Calculated properties

According to DFT (PBEsol), sulfur at the nitrogen position (S_N) (next to 3 Al and 3 Sc) in Al1 N3 Sc1 Y1 in P3m1 (site fraction 1/12) (remark: doubtful: it includes the strain energy of another functional's geometry) has a substitution energy of 1.00 eV.
At the PET-MAD-S 1.6 (machine-learned potential) level, nitrogen at the silicon position (N_Si) (next to 1 C) in C1 Si7 in P4̄3m (site fraction 1/28) shows a substitution energy of -1.22 eV.
According to DFT (PBEsol), tantalum at the tin position (Ta_Sn) (site 1 of 2) in Cd1 O6 Sn2 Zn1 in R3 (site fraction 1/8) has a substitution energy of -3.20 eV.
At the DFT (PBEsol) level, sulfur at the carbon position (S_C) in Zr₂AlC MAX phase in P6₃/mmc (site fraction 1/8) shows a substitution energy of -1.02 eV.